DFT results

## Ru (0001), bare, reaction Hf(NMe2)4 → Hf(NMe2)3* + NMe2* (Hf(NMe2)4 = tetrakis(dimethylamido)hafnium) at a full inhibitor layer of chlorotrimethylsilane (bound by SiMe3Cl → SiC3H8Cl* + ½ H2; 1.9 per nm²), 1.57 nm² supercell
r²SCAN+rVV10 results
remark: an unconfirmed saddle; other bonds change too; the inhibitors move aside, over an unknown barrier
Bader charge of the reacting Ru atom at the transition state: 0.03 e
Bader charge of the reacting Hf atom at the transition state: 2.31 e
Bader charge of the reacting N atom at the transition state: -1.17 e